DFT results

clean Ru(0001), surface Ru atom (bonded to 9 Ru, and to Ru of the adsorbate; level with the adsorbate-free surface's top heavy atom; one of 2 alike) beside reacted (benzene)(1,3-cyclohexadiene)ruthenium (split into C12H13Ru (on Ru) and H (on Ru)), coverage 0.99 per nm²; r²SCAN on r²SCAN+rVV10 geometries (remark: other products may be lower); initial-state Bader charge of Ru (no core hole) 0.02 e; QTAIM charge of Ru in the presence of the core hole, including the hole's charge -0.26 e